- Ni3Sn4 (space group C2/m): RPBE + Boltzmann transport (remark: the same calculation in r2SCAN missed its lab check) electron mean free path at 295 K, as ρλ over the phonon-limited resistivity (xx, along a) 9.14 nm, electron mean free path at 295 K, as ρλ over the phonon-limited resistivity (yy, along b) 9.73 nm, electron mean free path at 295 K, as ρλ over the phonon-limited resistivity (zz) 9.19 nm, current-weighted electron mean free path at 295 K (xx, along a) 10.0 nm, current-weighted electron mean free path at 295 K (yy, along b) 10.7 nm, current-weighted electron mean free path at 295 K (zz) 9.94 nm